Formula & Case & Functional & Remark & log10 k$_∞$ (s⁻¹), upper bound, 200 °C & log10 k$_∞$ (s⁻¹), upper bound, 300 °C & log10 k$_∞$ (s⁻¹), upper bound, 400 °C \\
\hline
the gas-phase reaction Pt(dmp)2 → Pt(dmp) + dmp & dmp: 3-dimethylaminopropyl & a collision-limit estimate on ωB97M-V//PBE0-D3(BJ) & not checked against measurements & -23.6 & -15.4 & -9.7 \\